Computed values

| Formula | Theory | Remark | Result |
|---|---|---|---|
| Si0.875Ge0.125/Si0.5625Ge0.4375 on Si(001) | HSE06 + spin-orbit coupling | - | electron barrier from the first layer into the second 0.117 eV; hole barrier from the first layer into the second -0.323 eV; calculated first layer's gap 1.02 eV; calculated second layer's gap 0.816 eV |
| interface of Ge with InGaP (37.5% In) grown on GaAs(110) | HSE06 + spin-orbit coupling | this method failed a lab check: barrier for electrons | electron barrier from the first layer into the second 0.249 eV |
| film of Si(110) on Na2PtO2(001) | r2SCAN+rVV10 with HSE06 band edges | - | valence offset (film less substrate) 0.208 eV; conduction offset (film less substrate) -1.86 eV |
| interface of GaP with AlAsP (93.75% P) grown on GaP(001) | HSE06 + spin-orbit coupling | - | electron barrier from the first layer into the second -0.613 eV; hole barrier from the first layer into the second 0.530 eV; calculated first layer's gap 2.22 eV; calculated second layer's gap 2.14 eV |
| P-3m1 SrMg2N2(10-11) on P-3m1 SrMg2As2(10-11) | r2SCAN+rVV10 with HSE06 band edges | - | valence offset (film less substrate) 0.0944 eV; conduction offset (film less substrate) 1.18 eV |
| NiTe2(0001) on top of HfS2(0001) | r2SCAN+rVV10 | - | shortest distance across 3.43 Å; interface dipole -0.558 eV |
| indium in copper at 400 K | r2SCAN | - | free energy of segregation to grain boundaries -0.603 eV; segregation energy at the deepest site -0.925 eV; volume added per dissolved atom 9.81 Å³ |
| BeTe(110) on top of BaSnO3(110), fit 4 | r2SCAN+rVV10 | - | work of separation 1.12 J/m²; shortest distance across 1.49 Å; interface dipole 0.222 eV |